compound & case & functional & remark & electronic contribution to the reaction energy [eV] & reaction free energy at 200 °C with each gas at 1 bar [eV] & reaction free energy at 300 °C with each gas at 1 bar [eV] & reaction free energy at 400 °C with each gas at 1 bar [eV] \\
\hline
reaction Ni(iPr-dad)2(g) + 10 CH3CH2OH(g) → Ni(s) + 10 CH2CHOH(g) + 4 HCN(g) + 12 CH4(g) & iPr-dad: 1,4-diisopropyl-1,4-diazabutadiene & optB88-vdW//rev-vdW-DF2 & this method missed its lab check, putting depositions too far uphill & 9.62 & -2.98 & -5.26 & -7.52 \\